Calculated properties

Within vdW-DF-cx, PdNiGeSi (P2_1/m) is found to have a density of states within about 0.2 eV of the Fermi level of 0.360 states/eV per atom.